DFT results

We ran PBEsol on a sheet of molybdenum diselenide (MoSe2) (in-plane uniaxial ε = +0.5%, ⊥ shortest lattice translation) and found that its energy difference ΔE with respect to the unstrained lattice is 0.210 meV/atom and its uniaxial stress (tension positive) is 0.561 N/m.

When PbSrRu2O6 (Fm-3m) is calculated with BLYP, the density of states within about 0.2 eV of the Fermi energy is 0.469 states/eV per atom, the spin polarisation of the electronic states near the Fermi level is 8.93 % and the maximum spin magnetic moment on a single atom is 1.117 Bohr magnetons.